Simulation summary

compound & symmetry & method & bulk modulus [GPa] \\
\hline
tetragonal Hf2PdAu3 & P4mm & DFT-r2SCAN & 176 \\